Simulation summary

LDA on r2SCAN+rVV10 geometries gives an isolated slab with 5 metal-atom layers built from bulk ferroelectric Pca21 HfO$_{2}$ in the (111) orientation (bulk P along [001], H$_{2}$O surface density of 4 per 45 Å² on each of the two faces) (remark: not checked against measurements; includes the effect of the field from its faces' net charge) a surface excess energy per unit area relative to the parent crystal and gaseous H$_{2}$O at 0 K, averaged over both sides of -0.582 J m⁻² and a ΔE vs. bulk m-phase (P21/c) and free H$_{2}$O at 0 K of -114.7 meV per cation.